Simulation summary

At the CCSD(T)//ωB97X-D3(BJ) level, the gas-phase ion-pair formation e⁻ + GaMe2(NHMe) → GaMe2⁻ + NHMe⁺ (rearranged) + e⁻ (remark: not checked against measurements) shows a 0 K thermochemical limit for the reaction of 8.70 eV.
At the r2SCAN+rVV10//rev-vdW-DF2 level, CH3CH2C(O)CHCHCHC_ads on ruthenium (0001) (remark: the same calculation in rev-vdW-DF2 missed its lab check) shows a formation energy relative to CH4(g), H2O(g) and H2(g) of 5.60 eV.
At the PBEsol + transition-state theory with r2SCAN vibrations level, complex of one Ru atom on an Si site and one Si vacancy in Ru2Si (space group Pnma, No. 62) (remark: the same calculation in r2SCAN missed its lab check on diffusion in compounds; its lowest form is Ru vacancy plus 2 × Ru on Si's site; a lower path may exist) shows a log10(D_defect,b / cm² s⁻¹) at 300 °C of -33.4.
At the transition-state theory on r2SCAN+rVV10 level, diethylzinc adsorbed on bare (110) face of molybdenum (1.12 nm² cell) shows an Ea(molecular desorption, 250 °C) in the Arrhenius rate law of 2.00 eV, a log10(ν_des / s⁻¹) for desorption of the intact molecule at 250 °C of 17.2, a log10 of the rate constant for non-dissociative desorption in s⁻¹ at 150 °C of -6.7, a log10 of the rate constant for non-dissociative desorption in s⁻¹ at 250 °C of -2.1, a log10 of the rate constant for non-dissociative desorption in s⁻¹ at 350 °C of 1.0 and a log10 of the rate constant for non-dissociative desorption in s⁻¹ at 450 °C of 3.2.
According to r2SCAN, an In atom (bonded to 6 O; 2.75 Å from the defect) at interstitial H (charge +1; as a hydroxyl; nearest metals Zn at 2.6 Å, Ga at 2.6 Å, Zn at 2.7 Å, In at 2.8 Å and In at 3.2 Å) in amorphous InGaZnO4 quenched at 3 K/ps (remark: not checked against measurements; a learned potential made the glass; includes a lasting rearrangement of the glass; without the cell's charged background, about 0.2 eV higher per unit of positive charge; with the core hole its sign may differ) has an In 1s binding energy shift in the initial-state approximation, relative to the In mean in the pristine film of 0.00 eV and an In 1s BE shift (initial state only, same atom, defective minus pristine) of -0.10 eV.
According to HSE06 (relaxed in HSE06), H_O (one H on an O site) in amorphous In-Ga-Zn oxide with In:Ga:Zn = 4:2:3 (mean over sites, Fermi level at the conduction band minimum, against ½O2 and ½H2) (remark: a learned potential made the glass; not checked against measurements; some of its traps are shallow in r2SCAN, and may ionise in a larger cell) has a ΔEf (charge -1) of 4.62 eV.
According to optB86b-vdW, a stack of α-In2Se3 (fourfold side down), α-In2Se3 (fourfold side up) and α-In2Se3 (fourfold side down) (bottom to top) in AbBcA BaCcB CaAbC stacking (sites lettered from the bottom, anions in capitals) (remark: not checked against measurements) has a vdW gap d_vdW between layers 1 and 2 from the bottom (atomic plane to atomic plane) of 2.926 angstrom and a vdW gap d_vdW between layers 2 and 3 from the bottom (atomic plane to atomic plane) of 3.026 angstrom.
According to PBEsol on r2SCAN+rVV10 geometries, a free-standing Hf0.5Zr0.5O2 slab (parent phase: polar orthorhombic Pca21, orientation: (100), cation layers: 6) (polar axis c, Hf and Zr in alternate planes, 1×2 cell, bare, doped with 2 Gd for Hf and 1 O vacancy per 51 Å² cell, dopants in the outermost cation layer at the face with the lower vacuum level before doping) (remark: the same calculation in r2SCAN+rVV10 missed its lab check; the doped film is only metastable; the doped film is only metastable with the dopants in the middle) has a segregation energy (mid-film reference, negative values favorable) of -0.526 eV per Gd.
At the RPBE level, pseudomorphic Rh/Os(0001) (remark: the same calculation in r2SCAN+rVV10 missed its lab check on wetting) shows a ΔEf (ML 1) per atom vs. unstrained bulk metal, negative for wetting of -0.41 eV, a ΔEf (ML 2) per atom vs. unstrained bulk metal of 0.03 eV, a ΔEf (ML 3) per atom vs. unstrained bulk metal of 0.06 eV, a change in surface energy on adding the first monolayer, relative to the bulk metal of -1.00 J m-2, a mean adatom binding energy in the first ML, gas-phase atom reference (positive = bound) of 5.40 eV and a subsurface burial energy of the first monolayer, per atom (negative if burial is favored) of 0.61 eV.
At the HSE06 ΔSCF on r2SCAN+rVV10 geometries level, an N atom (in C6H19N3Sb; bonded to 2 C and Sb; accepting an H bond from O) of reacted Sb(NMe2)3 (turned into C6H19N3Sb (with H from the slab, on O)) on α-cristobalite SiO2(101) with 4.9 single silanols per nm² (coverage 0.61 per nm²) (remark: not checked against measurements; other products may be lower; less sure, as electrons probably drifted into a level that the hole pulls down) shows a core-level N 1s binding-energy shift (relative to N bonded to 2 C and Sb in gaseous Sb(NMe2)3) of 0.74 eV.
At the ωB97X-D3(BJ) level, gaseous ZnCl(OCH2CF3) (name: chloro(2,2,2-trifluoroethoxo)zinc) shows an interatomic distance d(Zn-Cl) of 2.083 angstrom, an interatomic distance d(Zn-O) of 1.791 angstrom and a chlorine–zinc–oxygen angle of 172 °.
According to r2SCAN, a freestanding 1.81-nm-thick (110)-oriented thin film of MoSi2 (space group I4/mmm, No. 139) (8 atomic layers, with 5.6 F atoms/nm² adsorbed in an ordered layer on the top face, 300 K, current along [1-1-1], by projection on atomic spheres) has a ballistic conductance fraction on the F adatoms of 1.4 %, a layer-resolved ballistic conductance fraction (layer 1 from the top, mixed Mo–Si plane) of 33.9 %, a layer-resolved ballistic conductance fraction (layer 2 from the top, mixed Mo–Si plane) of 8.2 %, a layer-resolved ballistic conductance fraction (layer 3 from the top, mixed Mo–Si plane) of 5.7 %, a layer-resolved ballistic conductance fraction (layer 4 from the top, mixed Mo–Si plane) of 4.6 % and a layer-resolved ballistic conductance fraction (layer 5 from the top, mixed Mo–Si plane) of 4.3 %.